Simulation summary

When a free-standing (112) film of 8 cation layers cut from tetragonal (P42/nmc) Hf0.5Zr0.5O2 (indexed on a 3.6 × 3.6 × 5.2 Å cell, Hf and Zr in alternate planes, with 1 × (O replaced by NH) on each face per 37 Å² cell) is calculated with r²SCAN+rVV10 (remark: not checked against measurements; it may have no barrier to the lower form; only metastable), the energy relative to the most stable structure found for this film is 19 meV per cation.